Crystal  Symmetry  System  Theory  Remark  Site energy E<sub>site</sub> in cubic (ABC) stacking at a distance of 0.9 Å from the central plane of the fault in the anion-face direction [eV]  Segregation energy in a hexagonally stacked layer 1.6 Å from the fault centre towards the cation face [eV]  Site energy E<sub>site</sub> in cubic (ABC) stacking at a distance of 3.5 Å from the central plane of the fault in the anion-face direction [eV]
SiC  P6<sub>3</sub>mc  substitutional As on the Si site at the (5,3) triple Shockley stacking fault on the (0001) plane, 4H, Zhdanov sequence running toward the Si face, q = +1, with respect to the same defect at the bulk cubic site on the polar fault's low-energy side  HSE06 on r2SCAN geometries (VASP)  not checked against measurements; uncertain by about 0.01 eV from the potential step across the fault  0.155  0.198  0.085